DFT results

DFT (PBEsol) gives a (010)-oriented surface of VO₂ (vanadium dioxide) (Pnma, #62) (t_film = 7.6 Å) a largest on-site spin moment of 1.170 μB.

revTPSS predicts that tetragonal LiErO₂ has a largest on-site spin moment of 2.739 μB.

r2SCAN meta-GGA predicts that TaVTi2O8 (Immm) has a largest on-site spin moment of 1.721 μB.

DFT (PBE) gives NaLiCr₂O₄ (P1̄, #2) a largest on-site spin moment of 2.312 μB.

DFT (PBEsol) predicts that Cs₂KCrF₆ (Fm3̄m, #225) has a largest on-site spin moment of 2.791 μB.

DFT (PBEsol) gives Ni₂Cu₂N (P4/mmm, #123) a largest on-site spin moment of 0.226 μB.

r2SCAN meta-GGA gives the N_O defect (site 3 of 3) in HfSn₃O₈ (C222, #21) (dopant: N, 12.5%) (remark: doubtful) a largest on-site spin moment of 0.630 μB.

HSE06 hybrid DFT gives CsCrS₂(112̄0) surface (R3̄m, #166) (t_film = 3.7 Å) a largest on-site spin moment of 2.842 μB.

r2SCAN meta-GGA gives CrZrO₃ (Pnma, #62) (remark: not the ground state) a largest on-site spin moment of 3.677 μB.

DFT (PBE) gives Mn4Al11 (P-1) a largest on-site spin moment of 0.770 μB.

DFT (PBE) predicts that Li₂VAlO₄ (Pmmn, #59) has a largest on-site spin moment of 2.027 μB.

DFT (PBE) gives an isolated sheet of CrSiTe₃ (chromium silicon telluride) (R3̄, #148) (3L) a largest on-site spin moment of 2.901 μB.

DFT (PBEsol) gives the V_K⁰ defect in rock-salt potassium chloride (32-atom supercell) a largest on-site spin moment of 0.113 μB.

DFT (PBEsol) gives an isolated sheet of CrCl₃ (chromium(III) chloride) a largest on-site spin moment of 2.836 μB.

HSE06+D3(BJ) predicts that the Fᵢ⁰ defect in zinc-blende indium arsenide (32-atom supercell) has a largest on-site spin moment of 0.111 μB.

DFT-LDA gives a neutral Ge vacancy in Mg2GeSiN4 (P21) (32-atom cell) (remark: doubtful) a largest on-site spin moment of 0.459 μB.